Simulation summary

1. bare monoclinic HfO2(001), surface Hf atom (bonded to 4 O, and to Br of the adsorbate; 0.8 Å below the adsorbate-free surface's top heavy atom) beside reacted HBr (split into Br (on Hf) and H (on O)), coverage 0.95 per nm²: r2SCAN ΔSCF on r2SCAN+rVV10 geometries (remark: its lab check passed, but had no case like this; the surface is metastable, as it has a lower form; its calibration, in a metal, may not carry over; other products may be lower; less sure for a transition metal in a compound) E_B(Hf 4f7/2) (adsorbate-free surface E_vac = 0, calibrated to one experimental line) 22.05 eV